Simulation summary

KBi2O2F3 (space group I4/mmm)
functional: DFT-r2SCAN
E_f: -2.2 eV/atom

LuCu4Ag (space group F-43m, No. 216)
functional: DFT-r2SCAN
E_f: -0.2 eV/atom

ReAsO6 (space group R-3, No. 148)
functional: DFT-r2SCAN
E_f: -1.4 eV/atom

Ba4Bi3 (space group I-43d, No. 220)
functional: r2SCAN+rVV10
E_f: -1.2 eV/atom

HCl (space group Cmc21)
functional: DFT-r2SCAN
E_f: -0.6 eV/atom

SiH2 (space group Pnma, No. 62)
functional: r2SCAN+rVV10
E_f: 0.0 eV/atom

Cs2TeSeS (space group Cm, No. 8)
functional: DFT-r2SCAN
E_f: -1.0 eV/atom

La3N2 (space group Immm, No. 71)
functional: DFT-r2SCAN
E_f: -1.2 eV/atom

Ca2SnGe3Te6 (space group Pm)
functional: rev-vdW-DF2
E_f: -0.6 eV/atom

LuN (space group Fm-3m, No. 225)
functional: r2SCAN+rVV10
E_f: -2.2 eV/atom
lab value: formation enthalpy = -72.2 kcal/mol (NaCl type)

Y2Ga2I (space group P63/mmc, No. 194)
functional: r2SCAN+rVV10
E_f: -0.9 eV/atom

LiAuGa2 (space group Fm-3m)
functional: DFT-r2SCAN
E_f: -0.3 eV/atom

Na2Ca5I12 (space group P-1)
functional: DFT-r2SCAN
E_f: -1.8 eV/atom

Co2AsP3 (space group P21)
functional: DFT-r2SCAN
E_f: -0.5 eV/atom

Cu(AsF6)F (space group Imma, No. 74)
functional: DFT-r2SCAN
E_f: -2.1 eV/atom

KNaAgBi (space group P4/nmm, No. 129)
functional: r2SCAN+rVV10
E_f: -0.2 eV/atom

WOCl3 (space group Imm2)
functional: r2SCAN+D4
E_f: -1.5 eV/atom
lab value: WOCl3 (phase not stated): formation enthalpy = -694.1 kJ/mol (single crystal)

Li2CdGeS4 (space group Pmn21, No. 31)
functional: DFT-r2SCAN
E_f: -1.0 eV/atom

KHgBr (space group P4/nmm)
functional: DFT-HSE06
E_f: -1.1 eV/atom

perovskite YTiO3 (space group Pnma)
functional: r2SCAN+U
E_f: -3.6 eV/atom

WAsSe (space group R-3m, No. 166)
functional: DFT-r2SCAN
E_f: -0.3 eV/atom

HfNbMo4 (space group P4/mmm, No. 123)
functional: DFT-r2SCAN
E_f: -0.1 eV/atom

Dy2MgSi2 (space group P4/mbm, No. 127)
functional: DFT-r2SCAN
E_f: -0.8 eV/atom

YPt3H3 (space group P63/mmc, No. 194)
functional: DFT-r2SCAN
E_f: -0.6 eV/atom

HgCrO4 (space group I41/amd, No. 141)
functional: r2SCAN+rVV10
E_f: -1.3 eV/atom

K2PdCl4 (space group P4/mmm, No. 123)
functional: DFT-r2SCAN
E_f: -1.6 eV/atom
lab value: formation enthalpy = -1095 kJ/mol, or -1.621 eV/atom (298 K)

PtBr2F (space group Immm, No. 71)
functional: r2SCAN+rVV10
E_f: -0.6 eV/atom

TaMoS4 (space group Pmma, No. 51)
functional: rev-vdW-DF2
E_f: -1.0 eV/atom

tetragonal TiRh
functional: DFT-r2SCAN
E_f: -0.8 eV/atom
lab value: TiRh (phase not stated): formation enthalpy = -143 kJ/mol, or -0.741 eV/atom (calorimetry at 1400 K, high-temperature mixing calorimetry)

NiAs-type ZrTe
functional: r2SCAN+rVV10
E_f: -1.0 eV/atom

Y2Mo3Sn4 (space group Immm, No. 71)
functional: DFT-r2SCAN
E_f: -0.3 eV/atom

Li2MgSiTe4 (space group I-4, No. 82)
functional: DFT-r2SCAN
E_f: -0.8 eV/atom